DFT results

1. methylated amorphous SiO2 (a model of SiOCH), with 2.8 Si-CH3 and 1.4 OH per nm², reaction [CH3O3S]* + Ru(tmm)(CO)3 → [CH3O3S]Ru(tmm)(CO)2* + CO (Ru(tmm)(CO)3 = tricarbonyl(trimethylenemethane)ruthenium) at a full inhibitor layer of methanesulfonic acid (bound by MeSO3H + OH* → CH3SO3* + H2O; 0.7 per nm²), 1.45 nm² cell: rev-vdW-DF2//r2SCAN+rVV10 (remark: not checked against measurements; one patch of a glass that a learned potential made; the slab may have a lower form) ΔE, separated reactants → adsorbed products 1.23 eV, reaction energy from the separated reactants to the separated products 1.26 eV
2. gaseous GaMe2(OEt), name: ethoxodimethylgallium: B2GP-PLYP-D3(BJ)//ωB97X-D3(BJ) (remark: not checked against measurements; the ion is at best metastable) electron affinity (adiabatic) -0.02 eV, anion VDE 0.91 eV
3. Ru(0001) (clean surface), reaction [C6H5N]H* + SiH(NMe2)3 → [C6H5N]SiH(NMe2)2* + HNMe2 (SiH(NMe2)3 = tris(dimethylamino)silane) at a full inhibitor layer of aniline (bound by aniline → C6H6N* + ½ H2; 1.9 per nm²), A = 1.57 nm², P = 10 Pa: transition-state theory on rev-vdW-DF2//r2SCAN+rVV10 (remark: not checked against measurements; other bonds change too; with estimated vibrations) log10 of the net rate per site in s⁻¹ at 150 °C, ignoring competing reactions -8.0, log10 of the net rate per site in s⁻¹ at 250 °C, ignoring competing reactions -7.2, log10 of the net rate per site in s⁻¹ at 350 °C, ignoring competing reactions -6.7
4. gas-phase dissociative ionization e⁻ + TaMeCl2 → TaMeCl + Cl⁺ + 2 e⁻: ωB97M-V//ωB97X-D3(BJ) (remark: not checked against measurements; a ground state's spin is unsure) reaction threshold energy from thermochemistry at 0 K 18.14 eV
5. β-silicon carbide, Co_i: DD-RSH-CAM (remark: a lower state may be missing; less sure for a partly filled d or f shell; this method missed its lab check) donor level (+1/0) above Ev 2.34 eV, donor ionization energy (+1/0) 0.10 eV
6. second intermediate in the aqueous cleavage of the Ta-O bond of TaO(OH)2-OTaO(OH)2 (a cluster model of Ta2O5) by NH2OH (by its O), 3 further explicit waters, etchant at 1 mol/L, a path on which the metal first binds the new group; at this point: with the bond whole and a new group other than water on the metal: ωB97M-V/SMD//B3LYP-D4 Ta-O Wiberg bond order (bond to the leaving group) 0.43, q_IAO(central Ta) 1.89 e, IAO-derived partial atomic charge on the O being displaced -0.81 e
7. Rh5 cluster adsorbed on monolayer MoS2, most stable isomer lying flat on the surface: r2SCAN+rVV10 shortest intracluster Rh–Rh distance 2.93 angstrom, shortest interatomic distance to S in the surface 2.14 angstrom, net atomic charge summed over the cluster, Bader method 0.68 e, net spin magnetization of the cluster by Hirshfeld partitioning 0.7 Bohr magnetons, cluster–support adhesion energy, E_adh (gas-phase cluster fixed in the adsorbed geometry as reference, positive for binding) 10.21 eV
8. abstraction reaction InF3 + CH3 → InF2 + CH3F in the gas phase: CCSD(T)//ωB97X-D3(BJ) enthalpy of reaction at 298 K -23.9 kJ mol⁻¹
9. cubic boron arsenide (F-43m), Fe_B, BTE-RTA, T = 300 K, q = +1, n_def = 1e20 cm⁻³, carrier-phonon scattering not included: PBEsol (partly with r2SCAN force constants) + T-matrix and Boltzmann transport (remark: the same calculation in r2SCAN missed its lab check on dopants that give free carriers; from a small supercell, whose images affect the defect strongly) phonon frequency at 50% thermal conductivity accumulation 3.6 THz, phonon mean free path Λ corresponding to a normalized cumulative thermal conductivity of 50% 220 nm
10. amorphous In2O3, O atom (neighbours In at 2.13 Å (which has 6 O), In at 2.15 Å (5 O), In at 2.18 Å (6 O), In at 2.43 Å (5 O); 3.04 Å from the defect) at an O vacancy (charge +2; the missing O was bonded to 3 In; nearest metals In at 2.1 Å, In at 2.5 Å, In at 3.3 Å, In at 3.4 Å and In at 3.5 Å), 1 eV broadening, energy scale calibrated to ZnO's measured peak: LAK with a full core hole on r2SCAN geometries (remark: such values missed their lab check; a learned potential made the glass; includes a lasting rearrangement of the glass) O K-edge absorption onset at a cross section of 0.25 Mb 530.81 eV, intensity-weighted mean energy of the O K-edge absorption (528–548 eV) 538.14 eV, O K-edge XAS peak position (1st of 3 peaks) 533.2 eV, absorption peak position E_peak at the O K edge (peak 2 of 3) 538.1 eV, O K-edge XANES peak position (peak 3 of 3) 546.4 eV
11. an O vacancy near the interface of amorphous Al2O3 on amorphous In3GaZn2O8, 3.2 Å into the amorphous Al2O3 from interface 2, at a site bonded to 3 Al: HSE06 (remark: one site in one model; one charge is only metastable; a nearby site is lower; a lower state of another sort isn't counted; not converged with the cell's size; a lower structure may be missing; this method missed its lab check; includes rebonding) energy of the vertical +1 → +2 charge transition level measured from the valence band edge of amorphous In3GaZn2O8 1.04 eV, relaxation energy after the vertical transition from charge +1 to +2 3.08 eV, configuration coordinate displacement ΔQ for the +2/+1 transition 26.0 amu^½ Å
12. gas-phase abstraction Ru(dmbd)(CO)3 + OH → Ru(CH3C(CH2)C(CH2)CH2)(CO)3 + H2O, dmbd: 2,3-dimethylbutadiene: ωB97M-V//ωB97X-D3(BJ) (remark: this method missed its lab check on transition metals' reaction enthalpies) enthalpy of reaction at 298 K -99.1 kJ mol⁻¹, ΔG of reaction at 100 °C and 1 bar -103.6 kJ mol⁻¹, ΔG of reaction at 200 °C and 1 bar -105.0 kJ mol⁻¹, ΔG of reaction at 300 °C and 1 bar -106.5 kJ mol⁻¹, ΔG of reaction at 400 °C and 1 bar -108.0 kJ mol⁻¹
13. non-crystalline In–Ga–Zn oxide with [In]:[Ga]:[Zn] = 10:1:1, O atom (bonded to 4 In; 3.00 Å from the defect) at interstitial H (charge +1; as a hydroxyl; nearest metals In at 2.6 Å, In at 2.7 Å, In at 2.7 Å, Ga at 2.9 Å and In at 3.0 Å): r2SCAN (remark: not checked against measurements; a learned potential made the glass; without the cell's charged background, about 0.2 eV higher per unit of positive charge; with the core hole its sign may differ) initial-state chemical shift of the O 1s binding energy from its mean in the defect-free film 0.21 eV, O 1s binding energy shift in the initial-state approximation, relative to the same atom without the defect 0.12 eV
14. rutile TiO2 with 1 Zr for Ti in 8 formula units, (110) film at -2% biaxial strain, space group Imm2, the ideal rutile cell's axes a ≤ b, single domain at 0 K and fixed strain: r2SCAN+rVV10 with PBEsol's Born charges and ε∞ (remark: this method missed its lab check; for one orientation of the dopants; the field probably drives it into or near another form; r2SCAN+rVV10 missed a lab check of how strain shifts anatase's soft mode; undoped rutile TiO2 comes out much too soft) P_ind normal to the film (E = 1 MV/cm, softer sense) 23.17 μC/cm², stored energy density at an out-of-plane field of 1 MV/cm in the softer direction 11.25 J/cm³
15. monoclinic HfO2 (P21/c), H on O's site, threefold O site, charge -1, H relaxed off the site, no free-carrier scattering, 1e20 defects/cm³, 300 K, relaxation-time approximation: r2SCAN + T-matrix and Boltzmann transport (remark: this method missed its lab check on dopants that give free carriers; the defect's scattering is probably a little low; the change in the bonds probably reaches beyond the atoms calculated; the host's anharmonic force constants fit less well than usual) phonon frequency at 50% thermal conductivity accumulation 2.2 THz, phonon mean free path Λ corresponding to a normalized cumulative thermal conductivity of 50% 29 nm
16. O interstitial near the amorphous HfO2/amorphous InGaZnO4 interface, 0.5 Å into the amorphous HfO2 from interface 1, bonded to 1 O + 1 Zn at charge +2, bonded to 1 Hf + 1 In + 1 Zn at charge -2, Fermi level at the VBM of amorphous InGaZnO4, against O2 molecules: r2SCAN (remark: one site in one model; its depth differs with its charge; not checked against measurements) defect formation energy in charge state +1 0.25 eV, defect formation energy in charge state -1 1.89 eV